| compound | space group | case | theory | remark | result |
|---|---|---|---|---|---|
| gaseous AuBr⁺ | - | cation of: gold monobromide | ωB97M-V//ωB97X-D3(BJ) | - | 2S+1 (ground state) 2 |
| Ta₅Ge₃ | I4/mcm, tetragonal | r2SCAN structure | GGA-PBEsol | - | (ρ₀λ)_a, constant mean free path 26.7 ×10⁻¹⁶ Ω m²; ρλ along the c axis at constant λ 22.3 ×10⁻¹⁶ Ω m²; product of bulk resistivity and electron mean free path ρ0λ (constant λ, conductivity averaged over directions) 25.0 ×10⁻¹⁶ Ω m² |
| wurtzite ZnO(10-10) (initially clean) at a coverage of 3.0 HCl/nm² | - | 1.34 nm² cell | HSE06//r2SCAN+rVV10 | - | E_VBM − E_vac of the slab -7.55 eV; E_CBM − E_vac of the slab -4.94 eV |
| the reaction CH2CC* → CHCC* + H* on Si-terminated C49-TiSi2(021) (axes a < c < b) | - | - | harmonic transition-state theory on r2SCAN+rVV10//rev-vdW-DF2 | the same calculation in rev-vdW-DF2 missed its lab check on barriers | log10 kf(200 °C) in s⁻¹ 4.3; log10 kf(300 °C) in s⁻¹ 5.8; log10 kf(400 °C) in s⁻¹ 6.8; base-10 logarithm of the per-site reverse rate constant in s⁻¹ at 300 °C and unit coverages 3.0 |